compound	case	functional	remark	result
antipolar orthorhombic (Pbca) ZrO2 with Ce on 12.5% of the cation sites, with the dopants clustered on neighbouring sites	no applied stress or strain, modeled with a Zr28Ce4O64 cell	r²SCAN+rVV10	-	Bader charge of Ce (average) 2.41 e; Bader charge of Zr (average) 2.69 e; Bader charge of O (average) -1.33 e
Ce-doped monoclinic Hf0.5Zr0.5O2 (P21/c) with 6.25% of cation sites substituted	-1% biaxial strain relative to the polar phase's (111) plane, lowest-energy orientation for this phase, one Hf15Zr15Ce2O64 SQS cell	r²SCAN+rVV10	the monoclinic phase is strongly distorted	Bader charge of Ce (average) 2.42 e; Bader charge of Hf (average) 2.73 e; Bader charge of Zr (average) 2.69 e; Bader charge of O (average) -1.35 e
antipolar orthorhombic (Pbca) HfO2 with Ce on 12.5% of the cation sites, with the dopants filling adjacent cation planes in turn, normal to the polar phase's c axis	stress-free, Hf28Ce4O64 cell	r²SCAN+rVV10	-	Bader charge of Ce (average) 2.41 e; Bader charge of Hf (average) 2.73 e; Bader charge of O (average) -1.34 e
ZrO2 (Pca2₁) doped with Ce at 6.25% of the cation sublattice	0% biaxial strain relative to the polar phase's (111) plane, lowest-energy orientation for this phase, one Zr30Ce2O64 SQS cell	r²SCAN+rVV10	-	Bader charge of Ce (average) 2.41 e; Bader charge of Zr (average) 2.69 e; Bader charge of O (average) -1.34 e
tetragonal P42/nmc HfO2 with Ce substituting 6.25% of the cations	-2% biaxial strain relative to the polar phase's (111) plane, lowest-energy orientation for this phase, one Hf30Ce2O64 SQS cell	r²SCAN+rVV10	the tetragonal cell is distorted, and is tetragonal only on average	Bader charge of Ce (average) 2.42 e; Bader charge of Hf (average) 2.73 e; Bader charge of O (average) -1.35 e